MAX-phase niobium gallium carbide, (0001) plane strained biaxially by -0.75%
functional: MACE-MPA-0 (machine-learned potential)
average volume per atom: 14.7 Å³/atom

TaRhRuCu [#216]
functional: PET-OMat-S (machine-learned potential)
bulk modulus: 214 GPa

NiAu [#129]
functional: DFT-PBEsol
a-axis lattice constant: 2.836 Å
crystallographic density D_x: 15.46 g/cc
average nearest-neighbour interatomic distance: 2.508 Å

Sr2CaO3 [#164], (0001) plane strained biaxially by +0.5%
functional: DFT-PBEsol
remark: without LO-TO splitting
top zone-centre optical mode: 462 cm-1

ordered MgSe0.75Te0.25 [#8]
functional: PET-MAD-S 1.6 (machine-learned potential)
lowest optical-branch frequency at the BZ center (negative for an imaginary mode): 44.65 cm-1

Sr2AuAs [#166]
functional: PET-MAD-S 1.6 (machine-learned potential)
lowest optical-branch frequency at the BZ center (negative for an imaginary mode): 52.76 cm-1

SnSi7 [P-43m]
functional: DFT-r2SCAN
average volume per atom: 21.7 Å³/atom

ordered Sn0.5Ge0.5 [#156]
functional: HISS
calculated energy gap: 0.42 eV